DFT results

With HSE, we obtain for AlH5Na2 (space group P4/mmm, No. 123) an average electron effective mass of 0.44 m₀.